Calculated properties

4-atom Al cluster on the bare TiC(100) surface, no reaction with the surface
functional: r2SCAN+rVV10
remark: this method missed its lab check
heaped or upright minus flat-lying energy difference: 1.72 eV

amorphous In-Ga-Zn oxide (In:Ga:Zn = 2:1:2), O atom (bonded to 1 In and 2 Ga at 1.84 to 2.05 Å), defect-free, quenched sample 6
functional: r²SCAN
remark: such values missed their lab check; a learned potential made the glass; the sign means little, as η is near 1
electric quadrupole coupling constant C_Q of the O-17 nucleus: 4.08 MHz
η (EFG): 0.99

cubic gallium monoarsenide, nearest-neighbor Si_Ga–Cu_Ga pair, charge -1, Cs symmetry, local vibrational mode: the 2nd highest of 3
functional: r²SCAN
proportion of the vibrational mode's kinetic energy localised on the silicon of the defect: 0.81
fractional contribution to the kinetic energy of the mode from one arsenic atom located 2.40 Å from the defect silicon: 0.08
kinetic energy distribution (KED) fraction for the more strongly contributing of 2 As atoms located 2.41 Å from the defect Si: 0.04
KE(As)/KE(mode) for As at 2.41 Å from defect Si (lower ratio of 2 such atoms): 0.04
angular deviation from ⟨100⟩ of the motion of the silicon atom in the defect: 18 °

diffusion of the pair of substitutional P and a vacancy on Ni sites along the coincidence interface of NiAl(110) with Si-terminated 3C-SiC(111), surface cell ratio 10:14, misorientation 10.9°, ε1 = 1.4% and ε2 = -0.6% in SiC
functional: GGA-PBEsol
remark: the same calculation in r2SCAN missed its lab check; an idealized interface
activation energy for migration along [001]: 3.00 eV

a-Si2N2O (1.7 NH2 nm⁻², 3.4 OH nm⁻², 3.4 NH nm⁻²), etch step (*N)(*O)2Si(NH2) + HCl(g) → (*N)(*O)2SiCl + NH3(g) (HCl replacing NH2), cleavage of the 1.71 Å bond of the Si initially coordinated by O at 1.63 and 1.64 Å and N at 1.71 and 1.72 Å, cell area 1.18 nm²
functional: r2SCAN+rVV10
remark: one patch of a glass that a learned potential made; one site of one small amorphous model; the surface is metastable, as it has a lower form
E_HOMO (slab, before reaction, vs. vacuum): -5.58 eV
energy of the lowest unoccupied state of the initial slab, referenced to vacuum: -1.14 eV

gaseous Ni(Me-amd)2, name: bis(N,N'-dimethylacetamidinato)nickel
functional: ωB97X-D3(BJ)
net Hirshfeld charge on the Ni atom: 0.18 e
Hirshfeld charge on each N,N'-dimethylacetamidinato ligand: -0.09 e

reaction Zr(CH3O)(MeCp)2* → Zr(MeCp)2* + CH3O* on Al-terminated D023-ZrAl3(110)
functional: harmonic transition-state theory on optB88-vdW//rev-vdW-DF2
remark: the same calculation in rev-vdW-DF2 missed its lab check on barriers; the barrier may be far too high, as the path may not begin at the reactant's lowest pose
decadic logarithm of the forward rate coefficient in s⁻¹ at 200 °C: 0.0
decadic logarithm of the forward rate coefficient in s⁻¹ at 300 °C: 2.4
decadic logarithm of the forward rate coefficient in s⁻¹ at 400 °C: 4.1
lg(k_rev/s⁻¹) at 300 °C, site-normalised, unit coverages: 3.4

AlN(10-10) facet whose top Al atoms each carry one OH and whose top N atoms each carry one H, etch step *Al + *NH2 + HCl(g) → *Al-Cl + NH3(g) (HCl turning NH2 into NH3; once the site has reacted with 1 HCl), in-plane cell area of 0.93 nm²
functional: rev-vdW-DF2//r2SCAN+rVV10
remark: not checked against measurements; other bonds change too; the surface is metastable, as it has a lower form
net energy change from separated reactants to separated products at the best site located: -0.25 eV

moly disulfide, Mo primary knock-on atom (PKA), 2H polytype (6 S neighbours), 150-atom box at 0 K on the r2SCAN+rVV10 lattice, knock-on velocity parallel to [-1 0.5 0.5 0.29], 24° from head-on at a bonded neighbour, clearing the S atom 2.2 Å ahead by 1.0 Å
functional: r2SCAN molecular dynamics
remark: not checked against measurements; run without spin, though a magnetic state lies lower
stored defect energy after relaxation (20.6 eV PKA): 8.67 eV

hydroxylated monoclinic HfO2(-111), with 2.3 terminal OH and 2.3 bridging OH per nm², band of the Zr-O stretch of OH bonded to Hf and Zr (mixed with the bend of OH bonded to Hf and Zr; one mode per cell) at the reacting site after the step O-H* + ZrCl4 → O-ZrCl3* + HCl, 1.3 nm² cell
functional: rev-vdW-DF2
remark: the product may have lower forms
mean internuclear distance r of the bonds taking part in the stretch: 2.079 Å

Al(C2H5)3 on aluminum-terminated γ-TiAl(110) with a pre-existing iodine coverage of 6.6 atoms per nm², A = 1.37 nm²
functional: RPBE//rev-vdW-DF2
remark: the same calculation in rev-vdW-DF2 missed its lab check on clean surfaces; the surface itself rearranges; an adsorbed state may be short-lived; it may split as it lands; may include a further rebuilding of the surface; it binds differently on the clean surface
change in adsorption energy relative to the clean surface (positive = weaker binding): 0.16 eV

S diffusion along the (20-21)[1-210] symmetric tilt grain boundary in hcp Ru
functional: GGA-PBEsol
remark: the same calculation in r2SCAN missed its lab check
energy difference between substitutional S and the most stable state of S there: 0.00 eV
E(S_Ru + V_Ru pair) − E(most stable S state there): 0.86 eV
relative energy of the S interstitial or interstitialcy, referenced to the most stable S state there: 0.98 eV